Simulation summary

[rev-vdW-DF2//r2SCAN+rVV10] clean Cu(111) surface, reaction MoCl5 → MoCl5* (between the inhibitors) at a full inhibitor layer of acetic acid (bound by AcOH → C2H3O2* + ½ H2; 6.7 per nm²), less one molecule per cell,, A = 1.48 nm² per cell (remark: not checked against measurements; the inhibitors move aside, over an unknown barrier): adsorbed-product state energy with respect to the isolated reactants = -1.53 eV
[optB88-vdW//rev-vdW-DF2] H atom transfer from adsorbed CH3CHNCH3 to the Al-terminated θ-CuAl2(001) surface, leaving CH3CNCH3* (remark: not checked against measurements): ΔE_rxn (species adsorbed separately) = 0.71 eV
[RPBE//rev-vdW-DF2] reaction Ru(hfac)(CO)* → Ru(hfac)* + CO* on Ru(0001), hfac: hexafluoroacetylacetonate (remark: this method puts whole depositions too far uphill): ΔE_rxn (species adsorbed separately) = 0.11 eV
[rev-vdW-DF2] the reaction CH3CH2OH* → CH3CHOH* + H* on Mo(110) precovered with 10.7 F per nm², 1.12 nm² cell (remark: not checked against measurements; the layer rearranges into a higher form than its reference, and a lower one may exist; the layer has a lower arrangement that the search missed): ΔE_rxn (species adsorbed separately) = 0.24 eV